Simulation summary

Compound  Symmetry  Case  Theory  Static ω(Γ) of the lowest optical branch at T = 300 K (SCPH, MLIP) [cm-1]
Ni6Pd8In  Fmmm  temperature: 300  PET-OMat, anharmonic (SCPH), static frequency at 300 K, on a structure that the potential relaxed and DFT didn't  88